Computed values

## BiZn2O2(PO4) (Pnma)
DFT (r2SCAN) results
bulk modulus: 112 GPa

## Re2P5 (P-1, no. 2)
DFT (r2SCAN) results
bulk modulus: 175 GPa

## Sc2GaGe2 (Immm)
DFT (r2SCAN) results
bulk modulus: 91 GPa

## Fe2OF3 (Imma, no. 74)
r2SCAN+U results
bulk modulus: 132 GPa